First-principles data

Task: estimate the Boltzmann equation in PET-MAD, on a structure that the potential relaxed and DFT didn't result for CaPtSn₂O₆ (Cmmm) (temperature: 300) (remark: without scattering by electrons).
Answer: direction-averaged lattice thermal conductivity at 300 K from the phonon BTE with a machine-learning interatomic potential 18.06 W m⁻¹ K⁻¹, κ_L along the highest-κ_L direction (BTE, MLIP, 300 K) 20.80 W m⁻¹ K⁻¹, lowest directional lattice thermal conductivity at 300 K from the Boltzmann transport equation with a machine-learning interatomic potential 15.00 W m⁻¹ K⁻¹, lattice thermal conductivity anisotropy ratio κ_max/κ_min at 300 K (BTE, machine-learned potential) 1.39, average lattice thermal conductivity without isotope scattering at 300 K from the Boltzmann transport equation with a machine-learned interatomic potential 18.36 W m⁻¹ K⁻¹ and aa component of the lattice thermal conductivity tensor at 300 K (phonon Boltzmann equation, ML interatomic potential) 18.37 W m⁻¹ K⁻¹

Q: What does Boltzmann transport with scattering in proportion to the density of states (r²SCAN's bands fitted to HSE06's, with spin-orbit coupling) give for Ag₂ZnGeTe₄ (I4̄) (temperature: 300, bands: hse06, doping: 19)?
A: The S (n_e = 10¹⁹ cm⁻³, T = 300 K, τ⁻¹ ∝ DOS) is -167 μV/K and the thermopower at 300 K for 10¹⁹ cm⁻³ hole doping with a scattering rate proportional to the density of states is 100 μV/K.

Task: estimate the DD-RSH-CAM result for K3V5O14 (P31m).
Answer: computed E_g^dir − E_g (DD-RSH-CAM) 0.15 eV

Q: What does DFT (r2SCAN) give for LuPO₄ (Cmcm)?
A: The ion-clamped dielectric constant is 3.16, the lowest zone-center optical phonon frequency is 58 1/cm and the highest phonon frequency at Γ with the non-analytical term correction is 1192 1/cm.